Calculated properties

Compound & Symmetry & System & Method & Largest paramagnetic-state d-shell local moment at long times [μB] & Instantaneous d-shell moment (maximum over sites) [μB] & Effective mass enhancement \\
\hline
RbCrTeO$_6$ & #149 & at 10 GPa & PBEsol+DMFT & 1.008 & 1.831 & 3.752 \\